Computed values

A 2D slab of bismuth bromide BiBr3 (P-31m) (2-layer) was studied in PBE+D3, where its average electron effective mass equals 0.48 m0.
AlBN2 (P3m1) was studied in PET-MAD-S 1.6 (machine-learned potential), where its volume per atom equals 8.2 A^3/atom.
the tungsten sulfide WS2 (Pmn2_1) was studied in PW91, where its average DOS within approximately ±0.4 eV of the Fermi level equals 0.296 states/eV per atom.
the hafnium niobium nitride HfNb5N6 (P-6m2) was studied in PBEsol, where its bulk modulus K equals 331 GPa.
Within PBEsol, a neutral Ge vacancy in a sheet of GeSb2Te4 (28-atom cell, from the pure elements) is found to have a formation energy of 1.46 eV.
A neutral B-on-P antisite (B_{P}) in BP (Imm2) ((110) biaxial strain ε = -1.2%, 32-atom cell, P-rich limit) was studied in r2SCAN (remark: doubtful: it includes the strain energy of another functional's geometry), where its formation energy equals 4.29 eV.
The (110) surface of zinc-blende GaBi (6.7 Å thick layer) was studied in PBEsol, where its mean nearest-neighbour distance equals 2.738 Å, its slab thickness between the outermost nuclei equals 5.003 Å and its minimum distance between any two atoms equals 2.733 Å.
Within B3LYP, the (11-20) surface of rhombohedral Al4C3 (8.3 Å thick layer) is found to have a calculated band gap of 2.13 eV. Experimentally, bulk Al4C3 (R-3m) has a band gap of 3.0 eV (approximate value).